Calculated properties

| compound | space group | system | method | remark | result |
|---|---|---|---|---|---|
| monoclinic ZrO2 | P21/c | Tc on Zr's site, charge +2, spin 1/2, about C1 symmetry, nucleus: O with 1 Tc at 1.99 Å and 3 Zr at 2.24 to 2.44 Å, 1.99 Å from the atom with the most spin | HSE06 hybrid DFT | - | isotropic ¹⁷O hyperfine coupling a -2.42 MHz; axial ¹⁷O hyperfine coupling b (A∥ = a + 2b) -9.87 MHz; quadrupole coupling eQVzz/h of ¹⁷O -5.48 MHz; field-gradient asymmetry η 0.28; net spin on the atom (in its Voronoi cell) 0.041 electrons; net p spin on the atom (in its PAW sphere) 0.025 electrons |
| monoclinic HfO2 | P21/c | F on O's site next to Y on Hf's site, charge +1, spin 1/2, on the O site with 3 Hf at a mean 2.08 Å, about C1 symmetry, nucleus: O with 3 Hf at 2.06 to 2.17 Å, 2.51 Å from the atom with the most spin | r2SCAN on HSE06 geometries | in a test radical the isotropic part was over 25% off the all-electron value | isotropic ¹⁷O hyperfine coupling a -37.2 MHz; axial ¹⁷O hyperfine coupling b (A∥ = a + 2b) -32.9 MHz |
| ordered Hf₀.₅Zr₀.₅O₂ | #7 | Ga_Hf–Ta_Hf pair, polar orthorhombic phase, Hf and Zr in alternate (001) planes, charge +1, spin 1/2, about C1 symmetry, nucleus: O with 2 Hf at 2.03 to 2.23 Å and 1 Zr at 2.15 Å, 2.61 Å from the atom with the most spin | DD-PBE0 on HSE06 geometries | a lower, rearranged state exists | isotropic ¹⁷O hyperfine coupling a -14.2 MHz; axial ¹⁷O hyperfine coupling b (A∥ = a + 2b) -14.5 MHz; quadrupole coupling eQVzz/h of ¹⁷O 1.87 MHz; net spin on the atom (in its Voronoi cell) 0.084 electrons |
| sapphire (alumina) | - | F_O–Ge_Al pair, charge +1, spin 1/2, about C1 symmetry, nucleus: O with 3 Al at 1.85 to 1.99 Å and 1 Ge at 1.89 Å, 1.89 Å from the atom with the most spin | r2SCAN on HSE06 geometries | this charge is never the stable one; in a test radical the isotropic part was over 25% off the all-electron value | isotropic ¹⁷O hyperfine coupling a -97.6 MHz; axial ¹⁷O hyperfine coupling b (A∥ = a + 2b) -19.2 MHz |
| zinc oxide | - | Li_Zn–N_O pair, charge -1, spin 1/2, about C3v symmetry, nucleus: O with 1 Li at 1.92 Å and 3 Zn at 1.93 to 1.94 Å, 3.35 Å from the atom with the most spin, mean of 3 alike | r2SCAN on HSE06 geometries | in a test radical the isotropic part was over 25% off the all-electron value | isotropic ¹⁷O hyperfine coupling a -1.68 MHz; axial ¹⁷O hyperfine coupling b (A∥ = a + 2b) -1.42 MHz |
| zircon-type hafnium silicate | - | P_Si–P_Si pair, charge +1, spin 1/2, about C1 symmetry, nucleus: O with 1 P at 1.60 Å and 2 Hf at 2.23 to 2.29 Å, 1.6 Å from the atom with the most spin | PBEsol on HSE06 geometries | this charge is never the stable one | isotropic ¹⁷O hyperfine coupling a -21.8 MHz; axial ¹⁷O hyperfine coupling b (A∥ = a + 2b) -4.48 MHz; quadrupole coupling eQVzz/h of ¹⁷O -5.48 MHz; net spin on the atom (in its Voronoi cell) 0.030 electrons |
| rutile tin dioxide | - | F_O–N_O pair, charge +1, spin 1/2, about C2v symmetry, nucleus: O with 3 Sn at 2.01 to 2.06 Å, 3.27 Å from the atom with the most spin, mean of 2 alike | HSE06 hybrid DFT | - | isotropic ¹⁷O hyperfine coupling a 1.44 MHz; axial ¹⁷O hyperfine coupling b (A∥ = a + 2b) 0.20 MHz; quadrupole coupling eQVzz/h of ¹⁷O 6.39 MHz; field-gradient asymmetry η 0.16; net spin on the atom (in its Voronoi cell) -0.003 electrons; net p spin on the atom (in its PAW sphere) -0.002 electrons |
| cubic yttrium oxide | #206 | Al_Y–V_O pair, charge -1, spin 1/2, on the Y site with 6 O at a mean 2.28 Å, about C1 symmetry, nucleus: O with 4 Y at 2.25 to 2.34 Å, 4.35 Å from the atom with the most spin | r2SCAN on HSE06 geometries | in a test radical the isotropic part was over 25% off the all-electron value | isotropic ¹⁷O hyperfine coupling a -7.71 MHz; axial ¹⁷O hyperfine coupling b (A∥ = a + 2b) -1.66 MHz |
| InGaZnO4 | P2/m | vacancy of O, Ga and Zn ordered in rows, charge +1, spin 1/2, on the O site with 3 In and 1 Zn at a mean 2.12 Å, about Cs symmetry, nucleus: O with 1 Zn at 2.03 Å and 3 In at 2.13 to 2.19 Å, 3.94 Å from the atom with the most spin | HSE06 hybrid DFT | this charge is never the stable one | isotropic ¹⁷O hyperfine coupling a -70.7 MHz; axial ¹⁷O hyperfine coupling b (A∥ = a + 2b) -10.1 MHz; quadrupole coupling eQVzz/h of ¹⁷O 1.53 MHz; field-gradient asymmetry η 0.15; net spin on the atom (in its Voronoi cell) 0.068 electrons; net s spin on the atom (in its PAW sphere) 0.008 electrons |
| α-quartz silica | #154 | S_O–Zr_Si pair, charge +1, spin 1/2, about C1 symmetry, nucleus: O with 1 Si at 1.61 Å and 1 Zr at 1.94 Å, 2.82 Å from the atom with the most spin | DD-PBE0 on HSE06 geometries | - | isotropic ¹⁷O hyperfine coupling a -14.9 MHz; axial ¹⁷O hyperfine coupling b (A∥ = a + 2b) -4.40 MHz; quadrupole coupling eQVzz/h of ¹⁷O -2.88 MHz; net spin on the atom (in its Voronoi cell) 0.028 electrons |
| tetragonal strontium titanate | #140 | Ni_Ti center, charge -1, spin 1/2, about C1 symmetry, nucleus: O with 1 Ni at 1.90 Å, 1 Ti at 1.99 Å and 4 Sr at 2.65 to 2.77 Å, 1.9 Å from the atom with the most spin | DD-PBE0 on HSE06 geometries | some of the distortion may be the host's own | isotropic ¹⁷O hyperfine coupling a -10.4 MHz; axial ¹⁷O hyperfine coupling b (A∥ = a + 2b) 2.39 MHz; quadrupole coupling eQVzz/h of ¹⁷O -6.24 MHz; net spin on the atom (in its Voronoi cell) -0.022 electrons |
| zirconium silicate | #141 | V_Si center, charge 0, spin 1, about C1 symmetry, nucleus: O with 1 Si at 1.63 Å and 2 Zr at 2.16 to 2.24 Å, 3.32 Å from the atom with the most spin | r2SCAN on HSE06 geometries | a lower, rearranged state exists; the state is in doubt; in a test radical the isotropic part was over 25% off the all-electron value | isotropic ¹⁷O hyperfine coupling a -2.13 MHz; axial ¹⁷O hyperfine coupling b (A∥ = a + 2b) -1.71 MHz |
| monoclinic gallium oxide | - | Ag_Ga center, charge -1, spin 1/2, on the Ga site with 6 O at a mean 2.00 Å, about C1 symmetry, nucleus: O with 3 Ga at 1.85 to 2.04 Å and 1 Ag at 2.25 Å, 2.25 Å from the atom with the most spin | r2SCAN on HSE06 geometries | in a test radical the isotropic part was over 25% off the all-electron value | isotropic ¹⁷O hyperfine coupling a -39.9 MHz; axial ¹⁷O hyperfine coupling b (A∥ = a + 2b) -14.3 MHz |
| A-lanthanum oxide | - | Si_La–Sr_La pair, charge +1, spin 1/2, about C1 symmetry, nucleus: O with 1 Si at 1.65 Å and 2 La at 2.62 to 2.73 Å, 2.8 Å from the atom with the most spin | r2SCAN on HSE06 geometries | a lower, rearranged state exists; in a test radical the isotropic part was over 25% off the all-electron value | isotropic ¹⁷O hyperfine coupling a -15.7 MHz; axial ¹⁷O hyperfine coupling b (A∥ = a + 2b) -12.9 MHz |
| magnesium oxide | - | Li_Mg–V_Mg pair, charge -1, spin 1, about C2v symmetry, nucleus: O with 6 Mg at 2.08 to 2.14 Å, 2.93 Å from the atom with the most spin, mean of 4 alike | r2SCAN on HSE06 geometries | in a test radical the isotropic part was over 25% off the all-electron value | isotropic ¹⁷O hyperfine coupling a -1.51 MHz; axial ¹⁷O hyperfine coupling b (A∥ = a + 2b) -2.41 MHz |
| bixbyite In2O3 | Ia-3 | Os on In's site, charge +3, spin 1, on the In site with 6 O at a mean 2.19 Å, about C2 symmetry, nucleus: O with 1 Os at 2.08 Å and 3 In at 2.16 to 2.30 Å, 2.08 Å from the atom with the most spin, mean of 2 alike | r2SCAN on HSE06 geometries | in a test radical the isotropic part was over 25% off the all-electron value | isotropic ¹⁷O hyperfine coupling a -0.26 MHz; axial ¹⁷O hyperfine coupling b (A∥ = a + 2b) -2.42 MHz |